Simulation summary

am-In₂O₃, O atom (bonded to 4 In; 2.95 Å from the defect) at interstitial H (charge -1; as a hydroxyl; nearest metals In at 2.7 Å, In at 2.7 Å, In at 2.8 Å, In at 3.0 Å and In at 3.1 Å) by HSE06 on r2SCAN geometries (remark: such values missed their lab check; a learned potential made the glass; it may ionize in a larger cell; metals trap two of the electrons, and in HSE06 such forms are almost never as stable as charge +1) => ¹⁷O quadrupole coupling C_Q (eQV_zz/h) -2.85 MHz
a-InGaZnO₄ (low density, 5.24 g/cc), O atom (bonded to 1 In and 2 Ga; 3.73 Å from the defect) at an O vacancy holding two H (charge +2; as one H on metal and a hydroxyl; the missing O was bonded to 2 Ga and 2 Zn; nearest metals Ga at 1.8 Å, Ga at 1.9 Å, Zn at 2.6 Å, Zn at 3.4 Å and Zn at 3.6 Å) by HSE06 on r2SCAN geometries (remark: such values missed their lab check; a learned potential made the glass; includes a lasting rearrangement of the glass) => ¹⁷O quadrupole coupling C_Q (eQV_zz/h) 5.60 MHz
amorphous In-Zn oxide (In:Zn = 1:1), O atom (bonded to 4 In; 3.95 Å from the defect) at interstitial H (charge -1; as a hydroxyl; nearest metals In at 2.6 Å, In at 2.6 Å, Zn at 2.7 Å, In at 2.7 Å and Zn at 2.7 Å) by LAK on r2SCAN geometries (remark: such values missed their lab check; a learned potential made the glass; the structure isn't a minimum in HSE06; it may ionize in a larger cell; metals trap two of the electrons, and in HSE06 such forms are almost never as stable as charge +1; includes a lasting rearrangement of the glass) => ¹⁷O quadrupole coupling C_Q (eQV_zz/h) 3.29 MHz
amorphous In-Ga-Zn oxide (In:Ga:Zn = 1:3:2), O atom (bonded to 1 Ga and 2 Zn; 3.28 Å from the defect) at interstitial H (charge -1; as H on metal; nearest metals Zn at 1.7 Å, Zn at 1.7 Å, Ga at 2.8 Å, Ga at 3.0 Å and Ga at 3.4 Å) by HSE06 on r2SCAN geometries (remark: such values missed their lab check; a learned potential made the glass; usually not the lowest form at this charge) => ¹⁷O quadrupole coupling C_Q (eQV_zz/h) 5.47 MHz